DFT results

crystal & symmetry & method & remark & bulk modulus [GPa] \\
\hline
monoclinic Ti$_{2}$Nb$_{2}$In & C2/m, no. 12 & PBEsol & - & 129 \\
hexagonal TiCrP & P-62m, no. 189 & PET-OMat-S (machine-learned potential) & - & 195 \\
orthorhombic ordered Sn$_{0.6}$Ge$_{0.4}$ & Imm2, no. 44 & PET-OMAD-S (machine-learned potential) & - & 46 \\
Pb3Se2S & Cmcm & MACE-MPA-0 (machine-learned potential) & - & 45 \\
tetragonal Pt$_{12}$CoNi$_{2}$ & I4/m, no. 87 & EAM (force field) & - & 280 \\
orthorhombic ordered Fe$_{3}$Al$_{0.25}$Ga$_{0.75}$ & Imm2, no. 44 & PET-OMat-S (machine-learned potential) & - & 118 \\
orthorhombic Cu$_{8}$Au & Immm, no. 71 & PET-OMAD-S (machine-learned potential) & - & 154 \\
tetragonal Mn$_{2}$Pd$_{3}$ & I4/mmm, no. 139 & PBEsol & not the ground state & 161 \\
orthorhombic V$_{4}$Mo$_{2}$MnFe & Pmm2, no. 25 & r2SCAN & - & 243 \\
A15 Mo$_{3}$Pt & Pm-3n, no. 223 & PBEsol & - & 292 \\
ThOHCl & R-3m & rVV10 & - & 51 \\
tetragonal CoNi$_{2}$Al$_{2}$ & I4/mmm, no. 139 & EAM (force field) & doubtful: it relaxed to a cell whose proportions differ from the given one's by over 8% & 229 \\